DFT results

[r2SCAN+rVV10] hexagonal LaZn₅(101̄0) covered by trigonal Ni₂In₃(101̄0): ideal work of separation (W_sep) = 3.34 J/m², shortest nearest-neighbour distance across the interface = 2.37 angstrom, interfacial contact potential = 0.221 eV